rhodium silicide (RhSi) in #62, one B atom captured by the Rh monovacancy, B coordinated by 3 Si and 2 Rh, vacancy formation energy included, B from B₂H₆ releasing H₂, removed Rh referenced to elemental Rh / r²SCAN+rVV10 on rescaled r²SCAN geometries (remark: not checked against measurements) / solution energy (without zero-point energy): 3.88 eV / solution energy (with zero-point energy from r2SCAN): 3.53 eV
N atom transfer from adsorbed CH₃C(CH₂)(CH₃)N to the Si-terminated Mo₅Si₃(110) surface, leaving CH₃C(CH₂)CH₃* / harmonic transition-state theory on optB88-vdW//rev-vdW-DF2 (remark: the same calculation in rev-vdW-DF2 missed its lab check on barriers) / log10 of the forward rate constant in s⁻¹ (200 °C): 4.3 / log10 of the forward rate constant in s⁻¹ (300 °C): 6.0 / log10 of the forward rate constant in s⁻¹ (400 °C): 7.2 / log10 of the backward rate constant in s⁻¹ (300 °C, per site at unit coverages): 2.8